Computed values

Formula, Case, Functional, Theoretical minimum vertical band gap [eV]
calcite CaCO3, +0.75% biaxial strain in the (10-10) plane, evGW0@r2SCAN, 8.743